DFT results

r2SCAN+rVV10 gives the removal of one surface atom as HfF4(g) on fluorinated monoclinic HfO2(001), with 7.6 bridging F per nm², after replacing 0.9 O per nm² by 2 F each (1.05 nm² cell) (remark: not checked against measurements; a rebuilt layer, which a real surface needn't reach; an upper bound; the starting surface has a lower form) a removal energy (at the easiest site found, with any ligands taken from the surface) of 5.43 eV. rev-vdW-DF2//r2SCAN+rVV10 gives the removal of one surface atom as RuI3(g) on I/Ru(10-10) with 4.4 I atoms nm⁻² adsorbed on the originally clean surface (0.92 nm² supercell) (remark: not checked against measurements; an upper bound; r2SCAN+rVV10's magnetism here may be an artefact) a removal energy (at the easiest site found, with any ligands taken from the surface) of 10.59 eV. RPBE//r2SCAN+rVV10 gives the removal of one surface atom as PCl3(g) on initially clean InP(110) after adsorption of 2.7 Cl atoms per nm² (1.47 nm² supercell) (remark: not checked against measurements; a rebuilt layer, which a real surface needn't reach; an upper bound) a removal energy (at the easiest site found, with any ligands taken from the surface) of 2.78 eV. rev-vdW-DF2//r2SCAN+rVV10 predicts that the removal of one surface atom as H2O(g) on initially bare hexagonal La2O3(0001), after adsorbing 3.3 HF per nm² (1.20 nm² cell) (remark: not checked against measurements; a rebuilt layer, which a real surface needn't reach; an upper bound) has a removal energy (at the easiest site found, with any ligands taken from the surface) of 2.32 eV. HSE06//r2SCAN+rVV10 predicts that the removal of one surface atom as Ge(g) on H-passivated Ge(111), one H per top Ge, with 1.6 nm⁻² O added by adsorption (1.25 nm² supercell) (remark: not checked against measurements; an upper bound) has a removal energy (at the easiest site found, with any ligands taken from the surface) of 5.40 eV. rev-vdW-DF2//r2SCAN+rVV10 gives the removal of one surface atom as SiO(g) on initially bare 4H-SiC(11-20) after adsorption of 14.9 O per nm² (1.07 nm² supercell) (remark: not checked against measurements; a lower structure may exist; a rebuilt layer, which a real surface needn't reach; an upper bound) a removal energy (at the easiest site found, with any ligands taken from the surface) of 6.48 eV. rev-vdW-DF2//r2SCAN+rVV10 predicts that the removal of one surface atom as SiF(g) on Si(111):OH (1 ML OH on the top Si atoms) after substitution of 5.2 OH nm⁻² by F (1.15 nm² supercell) (remark: not checked against measurements; an upper bound) has a removal energy (at the easiest site found, with any ligands taken from the surface) of 5.46 eV. rev-vdW-DF2//r2SCAN+rVV10 predicts that the removal of one surface atom as Ag(g) on N/Ag(111) with 10.4 N atoms nm⁻² adsorbed on the originally clean surface (0.86 nm² supercell) (remark: not checked against measurements; a rebuilt layer, which a real surface needn't reach; an upper bound) has a removal energy (at the easiest site found, with any ligands taken from the surface) of 3.55 eV.